Formula	Space group	Theory	Formation energy [eV/atom]
K₂AuAgO₄	Amm2	DFT (PBEsol)	-0.79